Calculated properties

## Si, Au on a lattice site neighboring Ga on a lattice site, total spin moment of 1 μB in the -1 charge state and 0 μB in the -2 charge state
HSE06 hybrid DFT results
mass-weighted displacement ΔQ between the charge states (-1/-2): 2.32 amu^½ Å
largest displacement of an atom between the charge states (-1/-2): 0.11 Å

## beta-Si3N4 (space group P63/m), Hf on Si's site next to interstitial O, net spin 0 μB at charge 0 and 1 μB at charge -1
HISS results
remark: one charge is never the lowest (negative U)
mass-weighted displacement ΔQ between the charge states (0/-1): 4.62 amu^½ Å
largest displacement of an atom between the charge states (0/-1): 0.72 Å

## monoclinic HfO2 (space group P21/c), interstitial W, net spin 1 μB at charge +3 and 0 μB at charge +2
HISS results
mass-weighted displacement ΔQ between the charge states (+3/+2): 2.60 amu^½ Å
largest displacement of an atom between the charge states (+3/+2): 0.10 Å

## α-quartz SiO2 (space group P3221), Al on Si's site next to Sn on Si's site, net spin 0 μB at charge -1 and 1 μB at charge -2
HSE06 hybrid DFT results
remark: the same atoms are lower as another defect; the pair isn't bound at some charges
mass-weighted displacement ΔQ between the charge states (-1/-2): 5.58 amu^½ Å
largest displacement of an atom between the charge states (-1/-2): 0.47 Å

## sapphire (Al2O3), C dopant on an O site, total spin moment of 0 μB in the +2 charge state and 1 μB in the +1 charge state
DD-r2SCAN results
remark: it has rearranged away from the named sites; one charge is never the lowest (negative U)
mass-weighted displacement ΔQ between the charge states (+2/+1): 3.44 amu^½ Å
largest displacement of an atom between the charge states (+2/+1): 0.55 Å

## rutile GeO2 (space group P42/mnm), Ni on Ge's site, net spin 0 μB at charge 0 and 1 μB at charge -1
r2SCAN meta-GGA results
mass-weighted displacement ΔQ between the charge states (0/-1): 1.10 amu^½ Å
largest displacement of an atom between the charge states (0/-1): 0.11 Å

## GaN, Mn dopant on a Ga site neighboring a Sn dopant on a Ga site, total spin moment of 3 μB in the +2 charge state and 4 μB in the +1 charge state
HISS results
remark: the pair isn't bound at some charges
mass-weighted displacement ΔQ between the charge states (+2/+1): 1.42 amu^½ Å
largest displacement of an atom between the charge states (+2/+1): 0.14 Å

## ordered Hf0.5Zr0.5O2 (space group Pc, no. 7), W dopant on a Hf site neighboring a H interstitial, total spin moment of 1 μB in the -2 charge state and 0 μB in the -3 charge state, with a metastable structure in the -3 charge state
r2SCAN meta-GGA results
mass-weighted displacement ΔQ between the charge states (-2/-3): 2.06 amu^½ Å
largest displacement of an atom between the charge states (-2/-3): 0.09 Å

## AlN, S dopant on a N site neighboring a vacancy on the Al sublattice, total spin moment of 1 μB in the -1 charge state and 0 μB in the -2 charge state
r2SCAN meta-GGA results
mass-weighted displacement ΔQ between the charge states (-1/-2): 1.18 amu^½ Å
largest displacement of an atom between the charge states (-1/-2): 0.11 Å